Calculated properties

GGA-PBEsol predicts that CaMg₂Bi₂ [P3̄m1] has a lowest zone-center optical phonon frequency (negative if imaginary) of 57.73 cm⁻¹. LDA gives Sn₄SSeTe₂ [Pm] (remark: doubtful: it includes the strain energy of another functional's geometry) a heat of formation of -0.3 eV/atom. PET-OMat-S (machine-learned potential) predicts that epsilon-FeSi-type NiSi has an energy relative to the Pnma phase of 79.45 meV atom⁻¹. GGA-PBE gives NaFeO₂ [C2/m] a minimum first-shell distance around Na of 2.386 angstrom and a largest Na–ligand distance in the first coordination shell of 2.400 angstrom.